We ran transition-state theory on r²SCAN-D4//PBE0-D3(BJ) on the gas-phase reaction HfI4 + HF → HfFI3 + HI (remark: not checked against measurements; the barrier from the reactants' complex may be much higher) and found that its common logarithm of the pseudo-unimolecular rate constant in s⁻¹ at 200 °C with the co-reactant at 100 Pa is 4.0, its common logarithm of the pseudo-unimolecular rate constant in s⁻¹ at 300 °C with the co-reactant at 100 Pa is 3.9 and its common logarithm of the pseudo-unimolecular rate constant in s⁻¹ at 400 °C with the co-reactant at 100 Pa is 3.9.
We ran transition-state theory on ωB97M-V//PBE0-D3(BJ) on the gas-phase reaction Zr(NEtMe)4 + H2O → Zr(NEtMe)3(OH) + HNEtMe (remark: not checked against measurements; the reactants first form a complex; the barrier from the reactants' complex may be much higher) and found that its common logarithm of the pseudo-unimolecular rate constant in s⁻¹ at 200 °C with the co-reactant at 100 Pa is 4.8, its common logarithm of the pseudo-unimolecular rate constant in s⁻¹ at 300 °C with the co-reactant at 100 Pa is 4.3 and its common logarithm of the pseudo-unimolecular rate constant in s⁻¹ at 400 °C with the co-reactant at 100 Pa is 4.0.
We ran transition-state theory on ωB97M-V//PBE0-D3(BJ) on the gas-phase reaction WOCl4 + HF → WOFCl3 + HCl (remark: not checked against measurements; the barrier from the reactants' complex may be much higher) and found that its common logarithm of the pseudo-unimolecular rate constant in s⁻¹ at 200 °C with the co-reactant at 100 Pa is 0.2, its common logarithm of the pseudo-unimolecular rate constant in s⁻¹ at 300 °C with the co-reactant at 100 Pa is 0.6 and its common logarithm of the pseudo-unimolecular rate constant in s⁻¹ at 400 °C with the co-reactant at 100 Pa is 1.0.
We ran transition-state theory on r²SCAN-D4//PBE0-D3(BJ) on the gas-phase reaction Sn(tBu)(NMe2)3 + NH3 → Sn(NH2)(NMe2)3 + isobutane (remark: not checked against measurements; the barrier from the reactants' complex may be much higher) and found that its common logarithm of the pseudo-unimolecular rate constant in s⁻¹ at 200 °C with the co-reactant at 100 Pa is -16.4, its common logarithm of the pseudo-unimolecular rate constant in s⁻¹ at 300 °C with the co-reactant at 100 Pa is -13.1 and its common logarithm of the pseudo-unimolecular rate constant in s⁻¹ at 400 °C with the co-reactant at 100 Pa is -10.8.
We ran transition-state theory on ωB97M(2)//PBE0-D3(BJ) on the gas-phase reaction As(OMe)3 + H2O → As(OH)(OMe)2 + MeOH (remark: not checked against measurements; the barrier from the reactants' complex may be much higher) and found that its common logarithm of the pseudo-unimolecular rate constant in s⁻¹ at 200 °C with the co-reactant at 100 Pa is -9.6, its common logarithm of the pseudo-unimolecular rate constant in s⁻¹ at 300 °C with the co-reactant at 100 Pa is -7.5 and its common logarithm of the pseudo-unimolecular rate constant in s⁻¹ at 400 °C with the co-reactant at 100 Pa is -6.1.
When the gas-phase reaction Zn(OMe)2 + HF → ZnF(OMe) + MeOH is calculated with transition-state theory on ωB97M-V//PBE0-D3(BJ) (remark: not checked against measurements; the saddle lies below the separated products; the reactants first form a complex; the barrier from the reactants' complex may be much higher; at the collision or kT/h limit), the common logarithm of the pseudo-unimolecular rate constant in s⁻¹ at 300 °C with the co-reactant at 100 Pa is 6.9.
We ran transition-state theory on ωB97M-V//PBE0-D3(BJ) on the gas-phase reaction P(OiPr)3 + H2O → P(OH)(OiPr)2 + iPrOH (remark: not checked against measurements; the barrier from the reactants' complex may be much higher) and found that its common logarithm of the pseudo-unimolecular rate constant in s⁻¹ at 200 °C with the co-reactant at 100 Pa is -16.4, its common logarithm of the pseudo-unimolecular rate constant in s⁻¹ at 300 °C with the co-reactant at 100 Pa is -13.2 and its common logarithm of the pseudo-unimolecular rate constant in s⁻¹ at 400 °C with the co-reactant at 100 Pa is -11.0.
When the gas-phase reaction SiMe3(OEt) + NH3 → SiMe2(NH2)(OEt) + CH4 is calculated with transition-state theory on ωB97M(2)//PBE0-D3(BJ) (remark: not checked against measurements; the barrier from the reactants' complex may be much higher), the common logarithm of the pseudo-unimolecular rate constant in s⁻¹ at 200 °C with the co-reactant at 100 Pa is -20.3, the common logarithm of the pseudo-unimolecular rate constant in s⁻¹ at 300 °C with the co-reactant at 100 Pa is -16.3 and the common logarithm of the pseudo-unimolecular rate constant in s⁻¹ at 400 °C with the co-reactant at 100 Pa is -13.5.
When the gas-phase reaction Ta(NEtMe)5 + H2S → Ta(NEtMe)4(SH) + HNEtMe is calculated with transition-state theory on r²SCAN-D4//PBE0-D3(BJ) (remark: not checked against measurements; the barrier from the reactants' complex may be much higher), the common logarithm of the pseudo-unimolecular rate constant in s⁻¹ at 200 °C with the co-reactant at 100 Pa is -0.2, the common logarithm of the pseudo-unimolecular rate constant in s⁻¹ at 300 °C with the co-reactant at 100 Pa is 0.1 and the common logarithm of the pseudo-unimolecular rate constant in s⁻¹ at 400 °C with the co-reactant at 100 Pa is 0.3.
When the gas-phase reaction ZnH2 + NH3 → ZnH(NH2) + H2 is calculated with transition-state theory on ωB97M-V//PBE0-D3(BJ) (remark: not checked against measurements; the barrier from the reactants' complex may be much higher), the common logarithm of the pseudo-unimolecular rate constant in s⁻¹ at 200 °C with the co-reactant at 100 Pa is -7.3, the common logarithm of the pseudo-unimolecular rate constant in s⁻¹ at 300 °C with the co-reactant at 100 Pa is -5.2 and the common logarithm of the pseudo-unimolecular rate constant in s⁻¹ at 400 °C with the co-reactant at 100 Pa is -3.8.
When the gas-phase reaction Co(iPr-amd)2 + H2 → CoH(iPr-amd) + HiPr-amd (iPr-amd: N,N'-diisopropylacetamidinato) is calculated with transition-state theory on r²SCAN-D4//PBE0-D3(BJ) (remark: not checked against measurements; the saddle lies below the separated products; oxidative addition wasn't searched), the common logarithm of the pseudo-unimolecular rate constant in s⁻¹ at 200 °C with the co-reactant at 100 Pa is -4.4, the common logarithm of the pseudo-unimolecular rate constant in s⁻¹ at 300 °C with the co-reactant at 100 Pa is -2.0 and the common logarithm of the pseudo-unimolecular rate constant in s⁻¹ at 400 °C with the co-reactant at 100 Pa is -1.2.
When the gas-phase reaction TaF5 + SiH4 → TaHF4 + SiH3F is calculated with transition-state theory on PBE0-D3(BJ) (remark: not checked against measurements), the common logarithm of the pseudo-unimolecular rate constant in s⁻¹ at 200 °C with the co-reactant at 100 Pa is -4.9, the common logarithm of the pseudo-unimolecular rate constant in s⁻¹ at 300 °C with the co-reactant at 100 Pa is -3.5 and the common logarithm of the pseudo-unimolecular rate constant in s⁻¹ at 400 °C with the co-reactant at 100 Pa is -2.5.
We ran transition-state theory on ωB97M(2)//PBE0-D3(BJ) on the gas-phase reaction Zr(NMe2)4 + NH3 → Zr(NH2)(NMe2)3 + HNMe2 (remark: not checked against measurements; the barrier from the reactants' complex may be much higher) and found that its common logarithm of the pseudo-unimolecular rate constant in s⁻¹ at 200 °C with the co-reactant at 100 Pa is 0.1, its common logarithm of the pseudo-unimolecular rate constant in s⁻¹ at 300 °C with the co-reactant at 100 Pa is 0.4 and its common logarithm of the pseudo-unimolecular rate constant in s⁻¹ at 400 °C with the co-reactant at 100 Pa is 0.7.
When the gas-phase reaction Ga(NMe2)3 + NH3 → Ga(NH2)(NMe2)2 + HNMe2 is calculated with transition-state theory on PBE0-D3(BJ) (remark: not checked against measurements; the saddle lies below the separated products; the barrier from the reactants' complex may be much higher), the common logarithm of the pseudo-unimolecular rate constant in s⁻¹ at 200 °C with the co-reactant at 100 Pa is 3.3, the common logarithm of the pseudo-unimolecular rate constant in s⁻¹ at 300 °C with the co-reactant at 100 Pa is 3.2 and the common logarithm of the pseudo-unimolecular rate constant in s⁻¹ at 400 °C with the co-reactant at 100 Pa is 3.1.
We ran transition-state theory on r²SCAN-D4//PBE0-D3(BJ) on the gas-phase reaction Zn(OiPr)2 + H2O → Zn(OH)(OiPr) + iPrOH (remark: not checked against measurements; the saddle lies below the separated products; the reactants first form a complex; the barrier from the reactants' complex may be much higher) and found that its common logarithm of the pseudo-unimolecular rate constant in s⁻¹ at 200 °C with the co-reactant at 100 Pa is 4.9, its common logarithm of the pseudo-unimolecular rate constant in s⁻¹ at 300 °C with the co-reactant at 100 Pa is 4.4 and its common logarithm of the pseudo-unimolecular rate constant in s⁻¹ at 400 °C with the co-reactant at 100 Pa is 4.1.
When the gas-phase reaction AlMe2Cl + NH3 → AlMeCl(NH2) + CH4 is calculated with transition-state theory on CCSD(T)//PBE0-D3(BJ) (remark: not checked against measurements; the barrier from the reactants' complex may be much higher), the common logarithm of the pseudo-unimolecular rate constant in s⁻¹ at 200 °C with the co-reactant at 100 Pa is -0.2, the common logarithm of the pseudo-unimolecular rate constant in s⁻¹ at 300 °C with the co-reactant at 100 Pa is 0.3 and the common logarithm of the pseudo-unimolecular rate constant in s⁻¹ at 400 °C with the co-reactant at 100 Pa is 0.7.
When the gas-phase reaction Zn(OtBu)2 + HF → ZnF(OtBu) + tBuOH is calculated with transition-state theory on ωB97M-V//PBE0-D3(BJ) (remark: not checked against measurements; the saddle lies below the separated products; the reactants first form a complex; the barrier from the reactants' complex may be much higher), the common logarithm of the pseudo-unimolecular rate constant in s⁻¹ at 400 °C with the co-reactant at 100 Pa is 6.4.
When the gas-phase reaction TiH4 + NH3 → TiH3(NH2) + H2 is calculated with transition-state theory on ωB97M(2)//PBE0-D3(BJ) (remark: not checked against measurements; the reactants first form a complex; the barrier from the reactants' complex may be much higher), the common logarithm of the pseudo-unimolecular rate constant in s⁻¹ at 400 °C with the co-reactant at 100 Pa is 6.7.
When the gas-phase reaction TaI5 + H2O → TaI4(OH) + HI is calculated with transition-state theory on PBE0-D3(BJ) (remark: not checked against measurements; the barrier from the reactants' complex may be much higher), the common logarithm of the pseudo-unimolecular rate constant in s⁻¹ at 200 °C with the co-reactant at 100 Pa is 0.8, the common logarithm of the pseudo-unimolecular rate constant in s⁻¹ at 300 °C with the co-reactant at 100 Pa is 1.1 and the common logarithm of the pseudo-unimolecular rate constant in s⁻¹ at 400 °C with the co-reactant at 100 Pa is 1.4.
We ran transition-state theory on PBE0-D3(BJ) on the gas-phase reaction AuMe3(PMe3) + HF → AuMe2F(PMe3) + CH4 (remark: not checked against measurements; the barrier from the reactants' complex may be much higher) and found that its common logarithm of the pseudo-unimolecular rate constant in s⁻¹ at 200 °C with the co-reactant at 100 Pa is -3.7, its common logarithm of the pseudo-unimolecular rate constant in s⁻¹ at 300 °C with the co-reactant at 100 Pa is -2.6 and its common logarithm of the pseudo-unimolecular rate constant in s⁻¹ at 400 °C with the co-reactant at 100 Pa is -1.8.
When the gas-phase reaction PtCp2 + H2O → PtCp(OH) + CpH is calculated with transition-state theory on ωB97M(2)//PBE0-D3(BJ) (remark: not checked against measurements; the saddle lies below the separated products; the barrier from the reactants' complex may be much higher), the common logarithm of the pseudo-unimolecular rate constant in s⁻¹ at 200 °C with the co-reactant at 100 Pa is -5.3, the common logarithm of the pseudo-unimolecular rate constant in s⁻¹ at 300 °C with the co-reactant at 100 Pa is -3.5 and the common logarithm of the pseudo-unimolecular rate constant in s⁻¹ at 400 °C with the co-reactant at 100 Pa is -2.6.
When the gas-phase reaction SiMe3Cl + NH3 → SiMe2Cl(NH2) + CH4 is calculated with transition-state theory on ωB97M-V//PBE0-D3(BJ) (remark: not checked against measurements; the barrier from the reactants' complex may be much higher), the common logarithm of the pseudo-unimolecular rate constant in s⁻¹ at 200 °C with the co-reactant at 100 Pa is -22.6, the common logarithm of the pseudo-unimolecular rate constant in s⁻¹ at 300 °C with the co-reactant at 100 Pa is -18.2 and the common logarithm of the pseudo-unimolecular rate constant in s⁻¹ at 400 °C with the co-reactant at 100 Pa is -15.1.
We ran transition-state theory on CCSD(T)//PBE0-D3(BJ) on the gas-phase reaction SnEt4 + NH3 → SnEt3(NH2) + C2H6 (remark: not checked against measurements; the barrier from the reactants' complex may be much higher) and found that its common logarithm of the pseudo-unimolecular rate constant in s⁻¹ at 200 °C with the co-reactant at 100 Pa is -16.9, its common logarithm of the pseudo-unimolecular rate constant in s⁻¹ at 300 °C with the co-reactant at 100 Pa is -13.4 and its common logarithm of the pseudo-unimolecular rate constant in s⁻¹ at 400 °C with the co-reactant at 100 Pa is -10.9.
We ran transition-state theory on ωB97M(2)//PBE0-D3(BJ) on the gas-phase reaction Rh(MeCp)(chd) + NH3 → Rh(NH2)(chd) + MeCpH (chd: 1,3-cyclohexadiene) (remark: not checked against measurements; the saddle lies below the separated products; the barrier from the reactants' complex may be much higher) and found that its common logarithm of the pseudo-unimolecular rate constant in s⁻¹ at 200 °C with the co-reactant at 100 Pa is -17.4, its common logarithm of the pseudo-unimolecular rate constant in s⁻¹ at 300 °C with the co-reactant at 100 Pa is -14.0 and its common logarithm of the pseudo-unimolecular rate constant in s⁻¹ at 400 °C with the co-reactant at 100 Pa is -11.5.
We ran transition-state theory on ωB97M(2)//PBE0-D3(BJ) on the gas-phase reaction Mo(EtCp)(CO)2(NO) + H2 → MoH(CO)2(NO) + EtCpH (remark: not checked against measurements; the saddle lies below the separated products; oxidative addition wasn't searched) and found that its common logarithm of the pseudo-unimolecular rate constant in s⁻¹ at 200 °C with the co-reactant at 100 Pa is -26.1, its common logarithm of the pseudo-unimolecular rate constant in s⁻¹ at 300 °C with the co-reactant at 100 Pa is -19.7 and its common logarithm of the pseudo-unimolecular rate constant in s⁻¹ at 400 °C with the co-reactant at 100 Pa is -15.7.
We ran transition-state theory on r²SCAN-D4//PBE0-D3(BJ) on the gas-phase reaction AlMe2Cl + HF → AlMeFCl + CH4 (remark: not checked against measurements; the reactants first form a complex; the barrier from the reactants' complex may be much higher) and found that its common logarithm of the pseudo-unimolecular rate constant in s⁻¹ at 200 °C with the co-reactant at 100 Pa is 6.7, its common logarithm of the pseudo-unimolecular rate constant in s⁻¹ at 300 °C with the co-reactant at 100 Pa is 6.0 and its common logarithm of the pseudo-unimolecular rate constant in s⁻¹ at 400 °C with the co-reactant at 100 Pa is 5.6.
When the gas-phase reaction Ga(tBu)3 + NH3 → Ga(tBu)2(NH2) + isobutane is calculated with transition-state theory on PBE0-D3(BJ) (remark: not checked against measurements; the barrier from the reactants' complex may be much higher), the common logarithm of the pseudo-unimolecular rate constant in s⁻¹ at 200 °C with the co-reactant at 100 Pa is -3.9, the common logarithm of the pseudo-unimolecular rate constant in s⁻¹ at 300 °C with the co-reactant at 100 Pa is -2.8 and the common logarithm of the pseudo-unimolecular rate constant in s⁻¹ at 400 °C with the co-reactant at 100 Pa is -2.0.
We ran transition-state theory on r²SCAN-D4//PBE0-D3(BJ) on the gas-phase reaction AuMe3(PMe3) + NH3 → AuMe2(NH2)(PMe3) + CH4 (remark: not checked against measurements; the barrier from the reactants' complex may be much higher) and found that its common logarithm of the pseudo-unimolecular rate constant in s⁻¹ at 200 °C with the co-reactant at 100 Pa is -15.6, its common logarithm of the pseudo-unimolecular rate constant in s⁻¹ at 300 °C with the co-reactant at 100 Pa is -12.4 and its common logarithm of the pseudo-unimolecular rate constant in s⁻¹ at 400 °C with the co-reactant at 100 Pa is -10.1.
We ran transition-state theory on ωB97M-V//PBE0-D3(BJ) on the gas-phase reaction SiHMe(OEt)2 + HF → SiHMeF(OEt) + EtOH (remark: not checked against measurements; the barrier from the reactants' complex may be much higher) and found that its common logarithm of the pseudo-unimolecular rate constant in s⁻¹ at 200 °C with the co-reactant at 100 Pa is -3.0, its common logarithm of the pseudo-unimolecular rate constant in s⁻¹ at 300 °C with the co-reactant at 100 Pa is -2.1 and its common logarithm of the pseudo-unimolecular rate constant in s⁻¹ at 400 °C with the co-reactant at 100 Pa is -1.5.
We ran transition-state theory on ωB97M-V//PBE0-D3(BJ) on the gas-phase reaction In(iPr-fmd)3 + NH3 → In(NH2)(iPr-fmd)2 + HiPr-fmd (iPr-fmd: N,N'-diisopropylformamidinato) (remark: not checked against measurements; the saddle lies below the separated products; the barrier from the reactants' complex may be much higher) and found that its common logarithm of the pseudo-unimolecular rate constant in s⁻¹ at 200 °C with the co-reactant at 100 Pa is 2.4, its common logarithm of the pseudo-unimolecular rate constant in s⁻¹ at 300 °C with the co-reactant at 100 Pa is 2.8 and its common logarithm of the pseudo-unimolecular rate constant in s⁻¹ at 400 °C with the co-reactant at 100 Pa is 2.9.
When the gas-phase reaction VCl4 + H2O → VCl3(OH) + HCl is calculated with transition-state theory on CCSD(T)//PBE0-D3(BJ) (remark: not checked against measurements; the barrier from the reactants' complex may be much higher), the common logarithm of the pseudo-unimolecular rate constant in s⁻¹ at 200 °C with the co-reactant at 100 Pa is -1.9, the common logarithm of the pseudo-unimolecular rate constant in s⁻¹ at 300 °C with the co-reactant at 100 Pa is -1.0 and the common logarithm of the pseudo-unimolecular rate constant in s⁻¹ at 400 °C with the co-reactant at 100 Pa is -0.4.
We ran transition-state theory on ωB97M-V on the gas-phase reaction AlMe2Cl + H2O → AlMe2(OH) + HCl (remark: not checked against measurements; the saddle lies below the separated products; the reactants first form a complex; the barrier from the reactants' complex may be much higher) and found that its common logarithm of the pseudo-unimolecular rate constant in s⁻¹ at 200 °C with the co-reactant at 100 Pa is 2.4, its common logarithm of the pseudo-unimolecular rate constant in s⁻¹ at 300 °C with the co-reactant at 100 Pa is 2.4 and its common logarithm of the pseudo-unimolecular rate constant in s⁻¹ at 400 °C with the co-reactant at 100 Pa is 2.5.